Compound	Symmetry	Case	Theory	Remark	Result
Si	Fd3̄m	Ag interstitial at the interstitial-type Frank partial dislocation, Burgers vector 1/3⟨111⟩, line along ⟨110⟩, fault plane (111), core structure: 5/7 ring, with every atom fourfold, one defect per 15.4 Å of line	r²SCAN	this method missed its lab check	binding energy to the dislocation in charge state +1 (positive = attractive) 1.05 eV
SiC	F4̄3m	F substituting for C at the Si core of a 90° Shockley partial, Burgers vector 1/6⟨112⟩, line along ⟨110⟩, glide plane (111), core structure: glide set, with the double-period reconstruction, one defect per 12.3 Å of line	HSE06 on r²SCAN geometries	the same calculation in r2SCAN missed its lab check in Si	segregation energy from the bulk (charge state +2) to the dislocation core (charge state +1), Fermi level at mid-gap, sign chosen so that positive means attraction 2.10 eV; binding energy to the dislocation in charge state +1 (positive = attractive) 2.23 eV
AlN	P6₃mc	C_N at an a-type edge threading dislocation, Burgers vector 1/3⟨11-20⟩, line along [0001], glide plane (1-100), core structure: 4 ring, one defect per 10.0 Å of line	r²SCAN	this method missed its lab check in Si	binding energy to the dislocation in charge state -1 (positive = attractive) 1.97 eV; binding energy to the dislocation in charge state +1 (positive = attractive) 3.02 eV; binding energy to the dislocation in charge state 0 (positive = attractive) 1.75 eV
Ge	Fd3̄m	Bi replacing Ge at a full screw dislocation, Burgers vector 1/2⟨110⟩, line along ⟨110⟩, core structure: glide set, reconstructed with a double period, one defect per 16.1 Å of line	HSE06 on r²SCAN geometries	the same calculation in r2SCAN missed its lab check in Si; the clean core has a lower form, which was corrected for; an electronic state is unsure	binding energy to the dislocation (positive = attractive) at a Fermi level 0.17 eV above the VBM 0.35 eV; binding energy to the dislocation (positive = attractive) at a Fermi level 0.42 eV above the VBM 0.41 eV